According to HSE, kesterite-type copper zinc silicon sulfide has a magnetic moment per atom of 0.00 Bohr magnetons per atom.
At the r²SCAN level, the hexagonal B1 Si2 Ti6(11-21) surface (P-62m) shows a surface energy σ of 2.35 J/m².